First-principles data

DFT (PBEsol) gives PbAl2HfO6 (R32) a mean electron effective mass of 0.93 m_e.
r2SCAN meta-GGA predicts that Hf2TiVO8 (Cm) (remark: doubtful) has a mean electron effective mass of 3.74 m_e.
r2SCAN meta-GGA predicts that NaI (Fm-3m) has a mean electron effective mass of 0.28 m_e.
DFT (PBEsol) gives MgCdScGa3O8 (R3m) a mean electron effective mass of 0.27 m_e.
WC predicts that Cs2PbCdCl6 (P4/mmm) (-0.5% isotropic strain within the (001) plane) has a mean electron effective mass of 0.37 m_e.
DFT-LDA gives ScBi2SbS6 (R3m) a mean electron effective mass of 0.30 m_e.
WC gives WMoS2Se2 (P3m1) (at a pressure of 1 GPa) a mean electron effective mass of 0.51 m_e.
DFT-LDA predicts that lead titanate (Pm-3m) (using the PbZrO3 cell parameters) (remark: doubtful) has a mean electron effective mass of 0.73 m_e.
r²SCAN+D3(BJ) predicts that Al4TeSeS2 (P3m1) (at a pressure of 6 GPa) has a mean electron effective mass of 0.60 m_e.
DFT (PBE) predicts that BaSrZr2O6 (Amm2) (+2.4% biaxial strain in (100), no Poisson relaxation) has a mean electron effective mass of 0.68 m_e.
rev-vdW-DF2 gives BaSrHf2O6 (P4/mmm) a mean electron effective mass of 0.46 m_e.
PBE+D3(BJ) gives ZrSeS (P3m1) a mean electron effective mass of 0.56 m_e.
r2SCAN meta-GGA gives Cd5BeS3Se3 (P3m1) a mean electron effective mass of 0.15 m_e.
r²SCAN+D3(BJ) predicts that antifluorite lithium telluride has a mean electron effective mass of 0.35 m_e.
GLLB-SC gives Tl2TeCl6 (Fm-3m) a mean electron effective mass of 0.51 m_e.
WC+SOC predicts that a two-dimensional (2D) nanosheet of ScTeI has a mean electron effective mass of 0.70 m_e.
DFT (PBEsol) predicts that Zn2Al2O5 (P63/mmc) (-2% biaxial strain in the (10-10) plane) has a mean electron effective mass of 0.30 m_e.
DFT-LDA predicts that MgZnCl4 (P-4m2) has a mean electron effective mass of 0.41 m_e.
DFT (PBE) predicts that In4GaAl2P7 (R3m) has a mean electron effective mass of 0.10 m_e.
DFT (PBE) gives PbTiO2S (P4/mmm) (remark: doubtful: the gap is so narrow that the bands may be inverted) a mean electron effective mass of 0.60 m_e.
DFT (PBE) gives In2GaAl3N6 (P3m1) (at a pressure of 10 GPa) a mean electron effective mass of 0.20 m_e.
DFT (PBE) gives a two-dimensional (2D) nanosheet of W2S3Se (in-plane strain: -1%, biaxial) (remark: doubtful) a mean electron effective mass of 0.49 m_e.
PBE+rVV10L predicts that PbSi5N8 (F-43m) has a mean electron effective mass of 0.21 m_e.
PBE+D3 gives Al4Se3S (P3m1) a mean electron effective mass of 0.67 m_e.